First-principles data

A substitutional Hf impurity at the Ag site (Hf(Ag)) in Ag1 C4 N3 (Ima2) (site fraction 1/4) was studied in HLE17 (remark: doubtful: the run may have ended in a false, metastable or unconverged electronic or spin state), where its net spin magnetization integrated over the cell equals 1.069 Bohr magnetons and its maximum local spin moment equals 0.387 Bohr magnetons.
Within HSE06, a neutral In-site vacancy (V(In)) (site 5 of 6) in As2 In6 N1 P3 (Pm) (cell size N_atoms = 24) (remark: doubtful: a missing or small moment may come from starting with too little spin, or none) is found to have a net spin magnetization integrated over the cell of 0.000 Bohr magnetons and a maximum local spin moment of 0.000 Bohr magnetons.
Ge substituting for Tl in TlCoF6 (R-3) (1 in 4) was studied in r²SCAN+rVV10, where its net spin magnetization integrated over the cell equals 15 Bohr magnetons.
A substitutional Pb impurity at the Al site (Pb(Al)) (site 1 of 2) in Al4 Ga1 N2 P3 (I4̄m2) (site fraction 1/20) was studied in r²SCAN+rVV10, where its net spin magnetization integrated over the cell equals 0.926 Bohr magnetons and its maximum local spin moment equals 0.154 Bohr magnetons.
A substitutional Pd impurity at the Bi site (Pd(Bi)) (5-fold site) in HP-Bi₂O₃ (6.25% Pd-doped) was studied in r²SCAN+D3(BJ)-ATM, where its net spin magnetization integrated over the cell equals 1 Bohr magnetons and its maximum local spin moment equals 0.500 Bohr magnetons.
Within HSE06, a neutral Zn-site vacancy (V(Zn)) (site 1 of 2) in Cd2 Hg1 S5 Zn2 (Cm) (cell size N_atoms = 30) (remark: doubtful) is found to have a net spin magnetization integrated over the cell of 0.250 Bohr magnetons and a maximum local spin moment of 0.021 Bohr magnetons.
Within HSE06, a neutral Te-on-Pb antisite (next to 6 Se) in Pb8SSe6Te (Cmmm) (32-atom cell) (remark: doubtful) is found to have a net spin magnetization integrated over the cell of 0.000 Bohr magnetons and a maximum local spin moment of 0.000 Bohr magnetons.
Within HSE03, a substitutional Cl impurity at the O site (Cl(O)) in infinite-layer LaNiO₂ (site fraction 1/16) is found to have a net spin magnetization integrated over the cell of 0.000 Bohr magnetons and a maximum local spin moment of 1.101 Bohr magnetons.